With r²SCAN+rVV10, we obtain for Y_Al substitutional defect at the 180° DW on (21-30) in wz-AlN (inversion domain boundary (IDB*) stepping via migration of its kinks, kink spacing 2½ cells, +4% biaxial strain normal to the polar axis, q = 0, 83 Å² of wall per defect) a distance from Y to its nearest bonded neighbor at the lowest-energy domain-wall site of 2.20 Å, a Bader charge on Y at the lowest-energy domain-wall site of 2.00 e, a minimum Y bond length in the lower-energy domain of 2.20 Å and a Bader charge on Y in the energetically favored domain of 2.00 e.